Relaxed structures from a DFT study of CH4 adsorbed on fluorinated hexagonal La2O3(0001), with 15.0 F per nm²

They can include metastable forms and reference structures, such as a clean host or a free molecule. Learned potentials proposed many of the starting structures, and made any amorphous part.

A slab (CF18H4La36O45), relaxed in r2SCAN+rVV10 with the first 45 atoms held:
104
Lattice="11.7859 0 0 -5.893 10.2069 0 0 0 28" pbc="T T F"
O 1.963 1.134 5
O 5.891 1.134 5
O 9.82 1.134 5
O -0.001 4.536 5
O 3.927 4.536 5
O 7.856 4.536 5
O -1.966 7.938 5
O 1.963 7.938 5
O 5.891 7.938 5
La -0.001 2.267 5.603
La 3.928 2.267 5.603
La 7.856 2.267 5.603
La -1.965 5.67 5.603
La 1.963 5.67 5.603
La 5.892 5.67 5.603
La -3.93 9.072 5.603
La -0.001 9.072 5.603
La 3.928 9.072 5.603
O 3.926 0 7.106
O 7.855 0 7.106
O 11.784 0 7.106
O 1.962 3.402 7.106
O 5.891 3.402 7.106
O 9.82 3.402 7.106
O -0.002 6.805 7.106
O 3.926 6.805 7.106
O 7.855 6.805 7.106
La 1.96 1.131 8.585
La 5.888 1.131 8.585
La 9.817 1.131 8.585
La -0.005 4.533 8.585
La 3.924 4.533 8.585
La 7.853 4.533 8.585
La -1.969 7.936 8.585
La 1.96 7.936 8.585
La 5.888 7.936 8.585
O -0.004 2.265 9.241
O 3.924 2.265 9.241
O 7.853 2.265 9.241
O -1.968 5.668 9.241
O 1.96 5.668 9.241
O 5.889 5.668 9.241
O -3.933 9.07 9.241
O -0.004 9.07 9.241
O 3.924 9.07 9.241
O 2.005 1.101 10.957
O -2.034 7.899 10.976
O 5.874 7.994 10.975
O 9.708 1.038 11.111
O 5.89 1.279 11.119
O 3.964 4.523 11.146
O 7.941 4.478 11.146
O -0.012 4.566 11.12
O 1.982 7.909 11.134
La 0.023 2.174 11.748
La 7.881 2.246 11.735
La 3.816 2.255 11.674
La 1.968 5.637 11.744
La -1.913 5.742 11.718
La 5.97 5.787 11.714
La 3.941 8.983 11.697
La -3.932 9.086 11.735
La -0.102 9.098 11.747
O 1.747 3.009 13.18
O -0.304 7.218 13.221
O 4.465 6.727 13.263
O -4.074 7.215 13.386
O -2.142 10.017 13.372
O -5.588 10.197 13.392
O -1.3 2.851 13.545
O 1.169 9.941 13.533
F 6.196 4.344 13.666
F 4.324 2.552 14.082
O 1.937 5.703 14.146
F -2.123 5.338 14.214
F 3.66 9.204 14.16
F 7.837 2.398 14.289
La 2.169 1.192 14.763
La 0.161 4.291 14.823
La -2.079 7.804 14.771
La 1.601 7.905 14.845
La 5.834 8.125 14.786
La 3.974 4.921 14.902
La 5.922 1.006 15.123
La 9.945 1.212 15.114
La 7.799 4.559 15.541
F -3.913 9.137 15.632
F 0.227 2.101 15.863
F 2.328 3.58 15.921
F 5.928 5.967 15.921
F -0.141 6.398 15.915
F -0.276 8.993 15.893
F 3.555 7.072 15.967
F 7.956 0.365 16.2
F 5.967 3.226 16.183
F 3.903 0.912 16.28
F 9.666 3.361 16.277
F 5.193 9.775 16.306
F -3.208 6.523 16.409
H 6.855 5.022 18.334
H 7.56 3.373 18.378
H 8.631 4.812 18.463
C 7.659 4.4 18.73
H 7.575 4.396 19.815

A slab (CF18H4La36O45), relaxed in r2SCAN+rVV10 with the first 45 atoms held:
104
Lattice="11.7859 0 0 -5.893 10.2069 0 0 0 28" pbc="T T F"
O 1.963 1.134 5
O 5.891 1.134 5
O 9.82 1.134 5
O -0.001 4.536 5
O 3.927 4.536 5
O 7.856 4.536 5
O -1.966 7.938 5
O 1.963 7.938 5
O 5.891 7.938 5
La -0.001 2.267 5.603
La 3.928 2.267 5.603
La 7.856 2.267 5.603
La -1.965 5.67 5.603
La 1.963 5.67 5.603
La 5.892 5.67 5.603
La -3.93 9.072 5.603
La -0.001 9.072 5.603
La 3.928 9.072 5.603
O 3.926 0 7.106
O 7.855 0 7.106
O 11.784 0 7.106
O 1.962 3.402 7.106
O 5.891 3.402 7.106
O 9.82 3.402 7.106
O -0.002 6.805 7.106
O 3.926 6.805 7.106
O 7.855 6.805 7.106
La 1.96 1.131 8.585
La 5.888 1.131 8.585
La 9.817 1.131 8.585
La -0.005 4.533 8.585
La 3.924 4.533 8.585
La 7.853 4.533 8.585
La -1.969 7.936 8.585
La 1.96 7.936 8.585
La 5.888 7.936 8.585
O -0.004 2.265 9.241
O 3.924 2.265 9.241
O 7.853 2.265 9.241
O -1.968 5.668 9.241
O 1.96 5.668 9.241
O 5.889 5.668 9.241
O -3.933 9.07 9.241
O -0.004 9.07 9.241
O 3.924 9.07 9.241
O 2.005 1.103 10.957
O -2.035 7.899 10.975
O 5.875 7.995 10.975
O 9.708 1.039 11.111
O 5.89 1.28 11.117
O 3.965 4.524 11.146
O 7.941 4.477 11.147
O -0.012 4.567 11.12
O 1.983 7.909 11.132
La 0.023 2.176 11.748
La 7.881 2.245 11.736
La 3.816 2.256 11.674
La 1.968 5.637 11.744
La -1.913 5.743 11.719
La 5.971 5.788 11.714
La 3.94 8.983 11.696
La -3.932 9.088 11.734
La -0.101 9.098 11.745
O 1.745 3.016 13.179
O -0.305 7.218 13.219
O 4.468 6.731 13.263
O -4.072 7.22 13.386
O -2.139 10.024 13.37
O -5.583 10.203 13.393
O -1.3 2.855 13.546
O 1.172 9.946 13.524
F 6.201 4.352 13.671
F 4.325 2.56 14.079
O 1.941 5.71 14.146
F -2.125 5.339 14.218
F 3.665 9.21 14.157
F 7.837 2.402 14.293
La 2.17 1.197 14.763
La 0.165 4.298 14.82
La -2.077 7.806 14.77
La 1.606 7.914 14.847
La 5.838 8.13 14.785
La 3.977 4.929 14.905
La 5.922 1.009 15.116
La 9.946 1.216 15.114
La 7.798 4.565 15.548
F -3.909 9.143 15.631
F 0.228 2.11 15.861
F 2.329 3.586 15.92
F 5.931 5.974 15.924
F -0.137 6.405 15.913
F -0.278 8.999 15.887
F 3.559 7.081 15.966
F 7.956 0.341 16.184
F 5.963 3.228 16.181
F 3.906 0.922 16.279
F 9.658 3.358 16.287
F 5.198 9.783 16.305
F -3.209 6.531 16.409
H 6.847 3.749 18.428
H 8.582 4.212 18.442
H 7.316 5.479 18.418
C 7.577 4.481 18.771
H 7.573 4.492 19.858

A slab (CF18H4La36O45), relaxed in r2SCAN+rVV10 with the first 45 atoms held:
104
Lattice="11.7859 0 0 -5.893 10.2069 0 0 0 28" pbc="T T F"
O 1.963 1.134 5
O 5.891 1.134 5
O 9.82 1.134 5
O -0.001 4.536 5
O 3.927 4.536 5
O 7.856 4.536 5
O -1.966 7.938 5
O 1.963 7.938 5
O 5.891 7.938 5
La -0.001 2.267 5.603
La 3.928 2.267 5.603
La 7.856 2.267 5.603
La -1.965 5.67 5.603
La 1.963 5.67 5.603
La 5.892 5.67 5.603
La -3.93 9.072 5.603
La -0.001 9.072 5.603
La 3.928 9.072 5.603
O 3.926 0 7.106
O 7.855 0 7.106
O 11.784 0 7.106
O 1.962 3.402 7.106
O 5.891 3.402 7.106
O 9.82 3.402 7.106
O -0.002 6.805 7.106
O 3.926 6.805 7.106
O 7.855 6.805 7.106
La 1.96 1.131 8.585
La 5.888 1.131 8.585
La 9.817 1.131 8.585
La -0.005 4.533 8.585
La 3.924 4.533 8.585
La 7.853 4.533 8.585
La -1.969 7.936 8.585
La 1.96 7.936 8.585
La 5.888 7.936 8.585
O -0.004 2.265 9.241
O 3.924 2.265 9.241
O 7.853 2.265 9.241
O -1.968 5.668 9.241
O 1.96 5.668 9.241
O 5.889 5.668 9.241
O -3.933 9.07 9.241
O -0.004 9.07 9.241
O 3.924 9.07 9.241
O 2.005 1.103 10.956
O -2.034 7.899 10.975
O 5.875 7.995 10.975
O 9.708 1.039 11.111
O 5.89 1.28 11.117
O 3.965 4.524 11.146
O 7.941 4.478 11.148
O -0.012 4.567 11.119
O 1.983 7.909 11.132
La 0.023 2.176 11.748
La 7.881 2.245 11.735
La 3.816 2.256 11.674
La 1.969 5.637 11.744
La -1.913 5.743 11.718
La 5.97 5.788 11.714
La 3.94 8.983 11.697
La -3.932 9.088 11.734
La -0.101 9.099 11.745
O 1.745 3.016 13.178
O -0.304 7.219 13.22
O 4.467 6.732 13.263
O -4.072 7.221 13.386
O -2.139 10.025 13.37
O -5.584 10.203 13.392
O -1.301 2.856 13.544
O 1.172 9.947 13.525
F 6.199 4.354 13.673
F 4.324 2.562 14.08
O 1.94 5.71 14.146
F -2.126 5.34 14.217
F 3.664 9.211 14.158
F 7.836 2.404 14.292
La 2.17 1.198 14.763
La 0.163 4.298 14.82
La -2.078 7.808 14.77
La 1.604 7.913 14.846
La 5.837 8.132 14.784
La 3.977 4.93 14.906
La 5.921 1.011 15.116
La 9.945 1.218 15.114
La 7.798 4.566 15.549
F -3.91 9.144 15.631
F 0.227 2.11 15.86
F 2.328 3.587 15.92
F 5.93 5.977 15.925
F -0.138 6.405 15.914
F -0.278 9 15.887
F 3.557 7.082 15.967
F 7.955 0.351 16.188
F 5.965 3.229 16.185
F 3.905 0.922 16.278
F 9.662 3.363 16.283
F 5.197 9.784 16.304
F -3.208 6.532 16.409
H 7.13 3.569 18.403
H 7.115 5.362 18.379
H 8.675 4.484 18.453
C 7.627 4.474 18.752
H 7.584 4.49 19.838

A slab (CF18H4La36O45), relaxed in r2SCAN+rVV10 with the first 45 atoms held:
104
Lattice="11.7859 0 0 -5.893 10.2069 0 0 0 28" pbc="T T F"
O 1.963 1.134 5
O 5.891 1.134 5
O 9.82 1.134 5
O -0.001 4.536 5
O 3.927 4.536 5
O 7.856 4.536 5
O -1.966 7.938 5
O 1.963 7.938 5
O 5.891 7.938 5
La -0.001 2.267 5.603
La 3.928 2.267 5.603
La 7.856 2.267 5.603
La -1.965 5.67 5.603
La 1.963 5.67 5.603
La 5.892 5.67 5.603
La -3.93 9.072 5.603
La -0.001 9.072 5.603
La 3.928 9.072 5.603
O 3.926 0 7.106
O 7.855 0 7.106
O 11.784 0 7.106
O 1.962 3.402 7.106
O 5.891 3.402 7.106
O 9.82 3.402 7.106
O -0.002 6.805 7.106
O 3.926 6.805 7.106
O 7.855 6.805 7.106
La 1.96 1.131 8.585
La 5.888 1.131 8.585
La 9.817 1.131 8.585
La -0.005 4.533 8.585
La 3.924 4.533 8.585
La 7.853 4.533 8.585
La -1.969 7.936 8.585
La 1.96 7.936 8.585
La 5.888 7.936 8.585
O -0.004 2.265 9.241
O 3.924 2.265 9.241
O 7.853 2.265 9.241
O -1.968 5.668 9.241
O 1.96 5.668 9.241
O 5.889 5.668 9.241
O -3.933 9.07 9.241
O -0.004 9.07 9.241
O 3.924 9.07 9.241
O 2.005 1.102 10.956
O -2.034 7.899 10.976
O 5.875 7.995 10.975
O 9.708 1.039 11.111
O 5.89 1.28 11.117
O 3.965 4.524 11.146
O 7.941 4.478 11.147
O -0.012 4.567 11.119
O 1.982 7.909 11.134
La 0.023 2.176 11.747
La 7.881 2.246 11.735
La 3.816 2.256 11.674
La 1.969 5.637 11.744
La -1.913 5.743 11.718
La 5.97 5.788 11.714
La 3.941 8.983 11.697
La -3.932 9.088 11.735
La -0.102 9.1 11.746
O 1.746 3.014 13.178
O -0.304 7.221 13.222
O 4.465 6.732 13.262
O -4.073 7.22 13.388
O -2.142 10.023 13.369
O -5.587 10.201 13.391
O -1.3 2.857 13.543
O 1.17 9.948 13.529
F 6.196 4.352 13.67
F 4.324 2.559 14.08
O 1.938 5.708 14.145
F -2.124 5.342 14.215
F 3.661 9.21 14.16
F 7.836 2.405 14.289
La 2.169 1.197 14.762
La 0.161 4.297 14.821
La -2.078 7.809 14.771
La 1.602 7.91 14.843
La 5.835 8.131 14.786
La 3.976 4.927 14.905
La 5.922 1.012 15.121
La 9.944 1.218 15.113
La 7.799 4.566 15.544
F -3.913 9.143 15.631
F 0.227 2.107 15.86
F 2.328 3.585 15.92
F 5.929 5.975 15.924
F -0.139 6.403 15.915
F -0.275 8.999 15.89
F 3.556 7.078 15.966
F 7.955 0.37 16.198
F 5.965 3.233 16.183
F 3.904 0.918 16.278
F 9.666 3.366 16.277
F 5.193 9.783 16.305
F -3.207 6.529 16.411
H 6.874 5.053 18.34
H 7.536 3.386 18.371
H 8.643 4.797 18.468
C 7.661 4.407 18.732
H 7.576 4.396 19.816
